Computed values

[DFT (r2SCAN)] a-InGaZnO4 (low density, 5.53 g/cc), In atom (neighbours O at 2.04, 2.06, 2.15, 2.20, 2.53 and 2.59 Å; nearest metal Zn at 2.98 Å), no defects, quench #4 (remark: not checked against measurements; a learned potential made the glass): initial-state ΔBE(In 1s) vs. the In mean in the defect-free film = 0.14 eV